First-principles data

- Co7Pt [#225], dilute-limit Au incorporation: r2SCAN enthalpy of solution of Au 0.25 eV, enthalpy of dissolution per Au atom at saturation 0.25 eV, V(cell with one Au solute) − V(pristine cell) 6.5 Å^3
- SnGe2O6 [#15], beryllium interstitial (Be_i): r2SCAN, against HSE06's band edges deepest defect transition level, from the nearer of the VBM and CBM 0.92 eV
- Sc4P3Se (010) [#65]: RPBE RPBE molecular adsorption energy of N2 -0.07 eV
- YSi [Pnma]: r2SCAN modulus of rigidity (G) 71 GPa, elastic modulus 171 GPa